crystal; space group; functional; result
tetragonal SrAgZnSi2; I-4m2; DFT-r2SCAN; "second-order elastic constant C11 139 GPa; second-order elastic constant C12 35.1 GPa; second-order elastic constant C13 45.8 GPa; second-order elastic constant C33 151 GPa; second-order elastic constant C44 60.9 GPa; second-order elastic constant C66 39.1 GPa"
tetragonal Ba2InUO6; I4/m; r2SCAN+U; effective mass of electrons 2.20 m₀